NMe3 adsorbed on Ru(0001), with a full layer of H in fcc hollows, adsorbed without dissociation, 0.99/nm²
functional: r2SCAN+rVV10
shortest nonbonded distance from adsorbate N to surface Ru: 3.02 Å